DFT results

formula  symmetry  case  method  remark  result
elementary step SiICH3* + * → SiCH3* + I* on C54-TiSi2(111) with Si termination  -  -  harmonic transition-state theory on optB88-vdW//rev-vdW-DF2  the same calculation in rev-vdW-DF2 missed its lab check on barriers  log10 of the forward rate constant in s⁻¹ at 200 °C 9.6; log10 of the forward rate constant in s⁻¹ at 300 °C 10.1; log10 of the forward rate constant in s⁻¹ at 400 °C 10.5; common logarithm of the rate constant of the back reaction in s⁻¹ per site, at 300 °C and unit coverages 9.3
pre-reaction complex of the gas-phase ligand exchange TaI5 + BH3 → TaHI4 + BH2I  -  spin-zero state  ωB97X-D3(BJ)  -  r(Ta–I) of the scissile bond 2.72 angstrom; bond order (Mayer) of the Ta–I bond broken on going from reactants to products 0.97; r(B–H) of the scissile bond 1.20 angstrom; bond order (Mayer) of the B–H bond broken on going from reactants to products 0.96; Ta-H bond distance (bond that forms during the reaction) 3.71 angstrom; Ta-H Mayer bond order (bond formed by the reaction) 0.00
bismuth-doped ZrO2, monoclinic P21/c polymorph, 12.5% cation-site substitution, 3.12% of O sites vacant as compensation  -  stress-free, Zr28Bi4O62 SQS supercell, one configuration  r2SCAN+rVV10  not checked against measurements; the monoclinic phase is strongly distorted  B_VRH 158 GPa; VRH shear modulus 76 GPa
amorphous HfO2 with 6.7 OH per nm²  -  tricarbonyl(trimethylenemethane)ruthenium adsorbed on a full inhibitor layer of trimethoxy(propyl)silane (bound by Si(nPr)(OMe)3 + H* → SiC5H13O2* + CH4O; 2.5 per nm²), 1.19 nm² cell, gas at 10 Pa  transition-state theory on r2SCAN+rVV10  not checked against measurements; one patch of a glass that a learned potential made; with estimated vibrations  log10 θ_eq of the intact molecule at 250 °C, neglecting reactions -9.3
gaseous Mo(CO)5(N2)  -  -  PBE0-D3(BJ)  -  dipole moment 1.50 D; energy of the highest-lying occupied molecular orbital -7.02 eV; calculated energy difference between the LUMO and the HOMO 4.97 eV; vibrational zero-point energy 130.8 kJ mol⁻¹; molar entropy under standard conditions of pressure, 298 K 489 J/(mol K); calculated harmonic wavenumber of the strongest IR absorption band 2086 cm⁻¹
Si(100)(2×1)-H, one H atop each dimer atom  -  etch step (*Si)2(*SiH)GeF + HF(g) + H2O(g) → (*Si)(*SiH)GeF2 + *SiH + H2O(g) (HF breaking the Ge-Si back bond, with H2O as the proton's relay; Ge in place of the reacting Si atom), A = 1.18 nm² per surface cell  transition-state theory on RPBE//r2SCAN+rVV10  r2SCAN+rVV10 missed its lab check on barriers  log10 k (k in s⁻¹) at 25 °C, starting from the adsorbed state -20.6; log10 k (k in s⁻¹) at 250 °C, starting from the adsorbed state -6.8
TiN(001)/m-HfO2(010)/TiN(001) (+3.7 O/nm²)  -  O atom (bonded to 1 Ti at 1.81 Å and 1 Hf at 1.97 Å with an angle of 122°; 2.5 Å from the defect's centre; 1.9 Å into the monoclinic HfO2(010) from the electrode's outer plane) at interstitial F (2.6 Å into the monoclinic HfO2(010) from the electrode's outer plane) in a stack  PBEsol ΔSCF on r2SCAN geometries  atoms' shifts narrowly missed their lab check; one small model of the interface; includes a wider rearrangement of the stack; the shift's zero is unsure by a few tenths of an eV  ΔE_B(O 1s) with respect to the mean E_B 3 to 5.5 Å from the metal in monoclinic HfO2(010) without the defect -1.02 eV; O 1s core-level shift in the initial-state approximation, referenced to the average over sites 3–5.5 Å from the metal in defect-free m-HfO2(010) -0.29 eV; total minus initial-state O 1s binding-energy shift, both referenced to the average 3–5.5 Å from the metal in monoclinic HfO2(010) without the defect -0.73 eV
A15 Nb3Ir  -  r2SCAN-relaxed structure  r2SCAN meta-GGA  -  ρ₀λ product (constant mean free path approximation) 13.9 ×10⁻¹⁶ Ω m²
clean Ru(0001)  -  reaction Ru(EtCp)2 → C14H17Ru* + H* (by C-H scission; Ru(EtCp)2 = bis(ethylcyclopentadienyl)ruthenium) at a full inhibitor layer of hexanethiol (bound by HexSH → C6H13S* + ½ H2; 5.7 per nm²), less one molecule per cell,, 1.57 nm² supercell, gas pressure 10 Pa  transition-state theory on r2SCAN+rVV10  not checked against measurements; assumes that the H is carried off; with estimated vibrations  log10(r_net / s⁻¹) per site at 150 °C, competing reactions neglected -9.5; log10(r_net / s⁻¹) per site at 250 °C, competing reactions neglected -8.0; log10(r_net / s⁻¹) per site at 350 °C, competing reactions neglected -6.9
solution-phase reaction W(O)2(OH)(OW(O)2(OH)) + H3PO4 = W(O)2(OH)(OP(O)(OH)2) + W(O)2(OH)2 (as written, in water)  -  undissociated species, c = 1 mol/L, pure H2O as implicit solvent only  ωB97M-V/SMD//B3LYP-D4  checked against only a few measurements  reaction free energy at 25 °C 14.0 kJ mol⁻¹; Δ_rE (electronic) 14.9 kJ mol⁻¹
N-doped amorphous In-Ga-O (one N_O, In:Ga = 2:1)  -  defect charge state 0, first coordination shell of N: 2 Ga at 1.94 and 1.98 Å, 1 In at 2.10 Å  r2SCAN meta-GGA  a learned potential made the glass  net atomic charge of that N from Bader analysis -1.14 e
one Ar atom on free-standing monolayer h-BN with a four-atom hole (one N and its three neighbours) whose 6 rim atoms are replaced by O  -  at the penetration transition state  r2SCAN+rVV10  -  highest harmonic vibrational frequency of the guest (sheet fixed) 246 cm⁻¹; ω_harm of the guest (2nd highest mode, fixed sheet) 236 cm⁻¹
4H-SiC  -  silicon-site copper (Cu(Si)), Si(h) site, total magnetization 2 μ_B (q = -1) and 1 μ_B (q = -2)  HSE06 hybrid DFT  such values missed their lab check  emission FWHM at 0 K for electron capture in charge state -1 0.34 eV; PL band width W(0 K) for hole capture by the -2 state 0.34 eV
N2 on (010)-oriented ScSi with a mixed Sc/Si terminating layer (crystal axes chosen so that c < a < b)  -  -  detailed balance with unit sticking on rev-vdW-DF2  this method missed its lab check on binding energies  base-10 logarithm of the desorption rate constant in s⁻¹ at 200 °C 8.2; base-10 logarithm of the desorption rate constant in s⁻¹ at 300 °C 9.5; base-10 logarithm of the desorption rate constant in s⁻¹ at 400 °C 10.4
non-crystalline HfO2 layer over a non-crystalline InGa3Zn2O8 underlayer  -  In atom (bonded to 3 O at 2.04 to 2.13 Å and 1 N at 2.31 Å; bonded to the added N; 5.9 Å into the amorphous InGa3Zn2O8 from the interface) at an O vacancy with added N (charge +1; 6.7 Å into the amorphous InGa3Zn2O8 from the interface) in a stack  r2SCAN ΔSCF on HSE06 geometries  atoms' shifts narrowly missed their lab check; one small model of the interface; includes a wider rearrangement of the stack  E_B − ⟨E_B⟩ for In 3d (average taken inside the amorphous InGa3Zn2O8 without the defect) 0.28 eV
a-Si3N4 with 4.3 NH2/nm² and 4.3 NH/nm²  -  reaction N-H* + Si2H6 → N-SiH2(SiH3)* + H2, 1.16 nm² supercell, gas pressure 10 Pa  transition-state theory on HSE06-D3(BJ)//r2SCAN+rVV10  r2SCAN+rVV10 missed its lab check on sticking probabilities; a lower path may exist; its edge-sharing tetrahedra may be unusually reactive; one patch of a glass that a learned potential made; the slab has a lower form  E_a(from adsorbed state, 250 °C) in the Arrhenius rate law 1.24 eV; log10 of the first-order rate constant for reaction of the adsorbed species, in s⁻¹, at 250 °C -0.5; common logarithm of the rate coefficient for the reverse process (per second) at 250 °C -5.0; log10 of the reaction probability at 250 °C -11.2
TiN(111), with a full layer of O in the places of the next N, and H on one O in three  -  reaction O-H* + WF6 → O-WF5* + HF, 0.93 nm² cell  optB88-vdW//r2SCAN+rVV10  r2SCAN+rVV10 missed its lab check on barriers  apparent activation energy relative to the separated reactants -0.17 eV
R-stacked bilayer H-MoTe2 along the AbA BcB → AbA CaC sliding path  -  anion sites in capitals, lowest plane first, at a biaxial strain of +2%  r2SCAN+rVV10  not checked against measurements  τ_max for interlayer sliding 446 MPa; 2D elastic stiffness c11 (single layer) 78.7 N/m; 2D elastic stiffness c12 (single layer) 19.2 N/m
ZrBr2  R-3  -  RPBE//rev-vdW-DF2  not checked against measurements; has imaginary modes; open d shells are described poorly without a U  ΔE_f (from solid Zr and Br₂ gas) -1.2 eV/atom
amorphous Al2O3 with 7.2 OH/nm²  -  reaction [C6H6N]* + MoOF4 → F* + [C6H6N]MoOF3 at a full inhibitor layer of aniline (bound by aniline + OH* → C6H6N* + H2O; 4.5 per nm²), 1.11 nm² supercell, gas pressure 10 Pa  transition-state theory on r2SCAN+rVV10  not checked against measurements; from a constrained structure, not a true saddle; one patch of a glass that a learned potential made; the slab has a lower form; the top may be a constrained point on the way into the layer; with estimated vibrations  E_a(from adsorbed state, 400 °C) in the Arrhenius rate law 0.81 eV; log10(A / s⁻¹) for the reaction from the adsorbed state at 400 °C 12.2; log10 of the first-order rate constant for reaction of the adsorbed species, in s⁻¹, at 400 °C 6.1; log10 of the reaction probability at 400 °C -7.4
2×1-reconstructed Si0.5Ge0.5(100) surface, one H per dimer atom  -  etch step (*Si)GeF3 + HF(g) → *SiH + GeF4(g) (HF breaking the last Ge-Si back bond; once the site has reacted with 2 HF), initial first coordination shell of one Ge: F at 1.72, 1.74, 1.74 Å and Si at 2.39 Å, in-plane cell area 1.22 nm²  ωB97M-V//r2SCAN+rVV10  r2SCAN+rVV10 missed its lab check on barriers; a lower path may exist; one random arrangement of the alloy  activation energy from the adsorbed state 2.33 eV; E_TS relative to the separated reactants 1.94 eV; reverse barrier from the adsorbed products 2.02 eV
one Pb atom on a free-standing pristine HfS2 monolayer with the octahedral 1T structure  -  -  HSE06+rVV10 on r2SCAN+rVV10 geometries  the same calculation in r2SCAN+rVV10 missed its lab check  E_sheet + E_free atom − E_sheet+atom at the most stable site 1.81 eV
the gas-phase dissociation AlClBr → AlCl + Br  -  -  B2GP-PLYP-D3(BJ)//ωB97X-D3(BJ)  not checked against measurements  bond dissociation energy at 0 K 2.34 eV
the aqueous cleavage of the Si-O bond of Si(CH3)(OH)2-OSiH3 (a cluster model of a low-k organosilicate) by water (helped by F⁻)  -  3 further explicit waters, etchant at 1 mol/L, associative path  ωB97M-V/C-PCM//B3LYP-D4  this method missed its lab check; a lower path may exist  ΔG‡(25 °C, largest rise from reactants or any earlier minimum) 93.0 kJ mol⁻¹; log10 k (Eyring, per bond, k in s⁻¹, 25 °C, 1 M etchant) -3.5